When the (11-20) surface of Ca3SeC3 (space group P-6m2) (10.1 Å film) is calculated with MACE-MPA-0 (machine-learned potential), the surface energy γ is 0.79 J/m^2.